Task: estimate the r2SCAN+U result for Pb3CrO6 [P21/m].
Answer: total magnetic moment per atom 0.00 μB/atom

Task: estimate the rev-vdW-DF2 result for SnSbSe [C2/m, no. 12].
Answer: total magnetic moment per atom 0.00 μB/atom

Task: estimate the DFT (r2SCAN) result for Pt8In2P [P4/mmm].
Answer: total magnetic moment per atom 0.00 μB/atom

Q: What does r2SCAN+rVV10 give for PbTaSe2 [P-6m2]?
A: The total magnetic moment per atom is 0.00 μB/atom.

Task: estimate the HSEsol result for Ba5Bi2O2 [Cc].
Answer: total magnetic moment per atom 0.00 μB/atom

Task: estimate the DFT (r2SCAN) result for InPt₂ [I4₁/amd, no. 141].
Answer: total magnetic moment per atom 0.00 μB/atom

Task: estimate the optB86b-vdW result for In₃Mg₅ [Cmmm, no. 65].
Answer: total magnetic moment per atom 0.00 μB/atom

Q: What does DFT (r2SCAN) give for LaAu11Al [C2/m]?
A: The total magnetic moment per atom is 0.00 μB/atom.

Task: estimate the DFT (r2SCAN) result for CdZr₂ [I4/mmm, no. 139].
Answer: total magnetic moment per atom 0.00 μB/atom

Q: What does DFT (r2SCAN) give for InAu₂Ba [Pnma, no. 62]?
A: The total magnetic moment per atom is 0.00 μB/atom.

Q: What does DFT (r2SCAN) give for cobalt titanate [R3̄, no. 148]?
A: The total magnetic moment per atom is 0.00 μB/atom.

Q: What does DFT (r2SCAN) give for La3NiGa [Pmc21]?
A: The total magnetic moment per atom is 0.00 μB/atom.

Q: What does DFT (PBEsol) give for C14 Co₃Mo₂Si?
A: The total magnetic moment per atom is 0.00 μB/atom.

Q: What does r2SCAN+rVV10 give for aluminum telluride [Cc, no. 9]?
A: The total magnetic moment per atom is 0.00 μB/atom.

Q: What does hybrid DFT (HSE06) give for magnesium tetraboride [Pnma, no. 62]?
A: The total magnetic moment per atom is 0.00 μB/atom.

Q: What does HSEsol give for ordered Mg₀.₅Hg₀.₅SnP₂ [I4̄, no. 82]?
A: The total magnetic moment per atom is 0.00 μB/atom.

Task: estimate the DFT (r2SCAN) result for Pt₂Mg [Fd3̄m, no. 227].
Answer: total magnetic moment per atom 0.00 μB/atom

Task: estimate the DFT (r2SCAN) result for MnWVB₄ [Imm2, no. 44].
Answer: total magnetic moment per atom 0.00 μB/atom

Task: estimate the rev-vdW-DF2 result for Th₂GeBr₂ [R3̄m, no. 166].
Answer: total magnetic moment per atom 0.00 μB/atom

Q: What does DFT (r2SCAN) give for Mo₂W₂V [C2/m, no. 12]?
A: The total magnetic moment per atom is 0.00 μB/atom.

Q: What does DFT (r2SCAN) give for t-aluminum fluoride?
A: The total magnetic moment per atom is 0.00 μB/atom.

Q: What does DFT (r2SCAN) give for ordered CuIn₀.₅Ga₀.₅S₂ [I4̄, no. 82]?
A: The total magnetic moment per atom is 0.00 μB/atom.

Q: What does DFT (r2SCAN) give for Li₂CsBS₃ [Pnma, no. 62]?
A: The total magnetic moment per atom is 0.00 μB/atom.

Task: estimate the r2SCAN+rVV10 result for GaAuMg [P6̄2m, no. 189].
Answer: total magnetic moment per atom 0.00 μB/atom

Q: What does DFT (r2SCAN) give for CuAsO₄ [C2/c, no. 15]?
A: The total magnetic moment per atom is 0.00 μB/atom.

Task: estimate the DFT (r2SCAN) result for Cr₂ThB₆ [Immm, no. 71].
Answer: total magnetic moment per atom 0.00 μB/atom

Q: What does r2SCANh give for NaCaSiO₄H [P2₁, no. 4]?
A: The total magnetic moment per atom is 0.00 μB/atom.

Task: estimate the DFT (r2SCAN) result for Tm2CdIn5 [Pbam] (remark: 4f moments left out).
Answer: total magnetic moment per atom 0.00 μB/atom

Q: What does DFT (r2SCAN) give for La3Bi2Se [P-3m1]?
A: The total magnetic moment per atom is 0.00 μB/atom.

Q: What does r2SCAN+rVV10 give for Y3Pt2In3 [P-62m]?
A: The total magnetic moment per atom is 0.00 μB/atom.

Q: What does DFT (r2SCAN) give for Nb₂SbS₂ [P2₁/m, no. 11]?
A: The total magnetic moment per atom is 0.00 μB/atom.

Task: estimate the DFT (r2SCAN) result for Lu3HfAs4 [Cmmm].
Answer: total magnetic moment per atom 0.00 μB/atom